Simulation summary

Pt$_3$Cu$_4$Al (R3m, no. 160), (11$\bar{2}$0) slab, 4.1-Å-thick slab | r²SCAN | E$_{surf}$ 1.8 J/m^2